| formula | symmetry | case | functional | remark | result |
|---|---|---|---|---|---|
| Sb$_6$S$_2$Te$_7$ | C2/m | substitutional phosphorus impurity at the tellurium site (site 2 of 4), 1 in 21 | HSE06 | doubtful: the cells may differ in a second way, such as a distortion that only some of them made, so their differences needn't come from the stated change | calculated maximum bandgap in the neighbourhood of the Fermi energy 0.443 eV |
| Rb$_2$CaThSe$_4$ | P2/m | substitutional gadolinium impurity at the thorium site, 1 in 4 | r2SCAN | - | calculated maximum bandgap in the neighbourhood of the Fermi energy 2.465 eV; calculated E$_{gap}$ (HOMO-LUMO) 0.000 eV |
| GaAl$_5$P$_5$As | P3m1 | substitutional zinc impurity at the aluminum site (site 4 of 5), 1 in 20 | HSE06 | - | calculated maximum bandgap in the neighbourhood of the Fermi energy 1.965 eV; calculated E$_{gap}$ (HOMO-LUMO) 0.000 eV |
| ordered Ga$_{0.875}$Al$_{0.125}$P$_{0.5}$As$_{0.5}$ | P3m1 | substitutional silicon impurity at the arsenic site (site 4 of 4), 1 in 12 | HSE06 | - | calculated maximum bandgap in the neighbourhood of the Fermi energy 1.312 eV; calculated E$_{gap}$ (HOMO-LUMO) 0.000 eV |
| CdZn$_2$S$_3$ | Cm | neutral sulfur monovacancy (site 6 of 6), 36-atom cell | DD-RSH-CAM | - | calculated maximum bandgap in the neighbourhood of the Fermi energy 3.719 eV; calculated E$_{gap}$ (HOMO-LUMO) 3.719 eV |
| PTO | P2$_1$/m | neutral oxygen monovacancy (1-fold site), 30-atom cell | TPSSh | - | calculated maximum bandgap in the neighbourhood of the Fermi energy 1.917 eV; calculated E$_{gap}$ (HOMO-LUMO) 1.455 eV |
| H$_2$Cd$_2$O$_3$ | - | neutral hydrogen monovacancy in a sheet, 28-atom cell | HISS | doubtful | calculated maximum bandgap in the neighbourhood of the Fermi energy 2.067 eV |
| ordered YSc$_{0.5}$In$_{0.5}$N$_2$ | C2/m | neutral scandium monovacancy (site 1 of 2), 32-atom cell | HSE06 | - | calculated maximum bandgap in the neighbourhood of the Fermi energy 0.567 eV; calculated E$_{gap}$ (HOMO-LUMO) 0.000 eV; total spin moment per cell 3 Bohr magnetons; largest local spin magnetic moment μ$_{spin}$ 0.474 Bohr magnetons |